{"compound": "Fe₆Zn₂CN", "space_group": "Amm2", "method": "r2SCAN", "magnetic moment [μB per atom]": 0.00}
{"compound": "Fe₃V₂O₈", "space_group": "P1", "method": "r²SCAN+U", "magnetic moment [μB per atom]": 0.92}
{"compound": "CsTlPb₂F₆", "space_group": "Fm-3m", "method": "PBE", "magnetic moment [μB per atom]": 0.00}
{"compound": "Zn₂AuGaO₄", "space_group": "R3m", "method": "r2SCAN", "magnetic moment [μB per atom]": 0.00}